First-principles data

- AgNbP2 (R-3m): TPSS density of states N(E) averaged over approximately EF ± 0.2 eV 0.363 states/eV per atom, ⟨vF⟩ 3.571 10⁵ m/s
- Al5GaAs4Sb2 (P1), -1% (100) biaxial strain: PBE direction-averaged hole mass mh (harmonic mean) 0.181 m₀, ΔE vs. the undeformed cell 2.077 meV/atom, average in-plane stress (tensile positive) -1.281 GPa